Simulation summary

Formula	Symmetry	System	Theory	Remark	Result
monoclinic InGaZnO$_4$	#10	Si–vacancy complex (SiGa–VO), Ga and Zn ordered in rows, charge +1, on the O site with 2 Ga at 1.88 to 2.15 Å and 2 Zn at 1.97 Å, atom: O with 1 Si at 1.63 Å and 2 Zn at 2.05 to 2.06 Å, 1.6 Å from the defect	r2SCAN ΔSCF	such values missed their lab check	core-level O 1s binding-energy shift (relative to the same site in the perfect crystal) 0.98 eV; core-level O 1s binding-energy shift (relative to the mean over O's sites in the perfect crystal) 1.05 eV; initial-state part of the O 1s shift (relative to the same site in the perfect crystal) 0.67 eV; final-state (screening) part of the O 1s shift (relative to the same site in the perfect crystal) 0.31 eV
trimethylsilylated α-cristobalite SiO$_2$(101) (2.4 OSiMe3/nm², 2.4 OH/nm²)	-	O atom (in a molecule with no bond to the surface; bonded to H and C; accepting an H bond from O, donating an H bond to O) of intact adsorbed EtOH, coverage 0.61 per nm²	PBEsol ΔSCF on r2SCAN+rVV10 geometries	not checked against measurements; one of several forms of this termination	core-level O 1s binding-energy shift (relative to O bonded to H and C in gaseous EtOH) -1.26 eV
monoclinic HfO2	P21/c	vacancy of Hf next to interstitial H, charge -1, atom: O with 1 O at 1.48 Å and 2 Hf at 2.14 to 2.15 Å, 2.1 Å from the defect	HSE06 ΔSCF on r2SCAN geometries	such values missed their lab check	core-level O 1s binding-energy shift (relative to the same site in the perfect crystal) 1.96 eV; core-level O 1s binding-energy shift (relative to the mean over O's sites in the perfect crystal) 1.70 eV
amorphous indium gallium zinc oxide with an atomic ratio of In:Ga:Zn = 2:3:1	-	O atom (neighbours Ga at 1.85 Å (which has 4 O), Zn at 1.98 Å (5 O), In at 2.07 Å (4 O)), defect-free, quenched sample 2	r2SCAN ΔSCF	not checked against measurements; a learned potential made the glass	core-level O 1s binding-energy shift (relative to its element's mean in the defect-free film) 0.62 eV
SiO2 on Si(001) (model 2)	-	O atom (bonded to 1 H at 0.96 Å and 1 Si at 1.61 Å with an angle of 124°; 3.3 Å into the amorphous SiO2 from the interface) in a stack	PBEsol ΔSCF on HSE06 geometries	atoms' shifts narrowly missed their lab check; one small model of the interface	core-level O 1s binding-energy shift (relative to the mean line inside the amorphous SiO2) -0.21 eV; initial-state part of the O 1s shift (relative to the mean line inside the amorphous SiO2) -0.38 eV; final-state (screening) part of the O 1s shift (relative to the mean line inside the amorphous SiO2) 0.17 eV